DFT results

α-cristobalite SiO2(101) with a single-silanol density of 4.9 nm⁻², reaction Ta-O-H* + ZnEt2 → Ta-O-ZnEt* + C2H6 (next cycle's ligand exchange; following O-H* + TaCl5 → O-TaCl4* + HCl and then O-TaCl4* + H2O → O-TaCl3(OH)* + HCl and then O-TaCl3(OH)* + H2O → O-TaCl2(OH)2* + HCl and then O-TaCl2(OH)2* + H2O → O-TaCl(OH)3* + HCl and then O-TaCl(OH)3* + H2O → O-Ta(OH)4* + HCl; the grafted Ta is bonded to one O and one OH of the surface), periodic cell with a 1.63 nm² cross section / HSE06-D3(BJ)//r2SCAN+rVV10 / calculated gap of the thin slab with its surface states (before the step): 6.97 eV / highest occupied level of the slab (before the step, relative to vacuum): -8.42 eV / lowest unoccupied level of the slab (before the step, relative to vacuum): -1.46 eV / calculated gap of the thin slab with its surface states (after the step, with any gaseous product gone): 5.38 eV / highest occupied level of the slab (after the step, with any gaseous product gone, relative to vacuum): -6.88 eV / lowest unoccupied level of the slab (after the step, with any gaseous product gone, relative to vacuum): -1.50 eV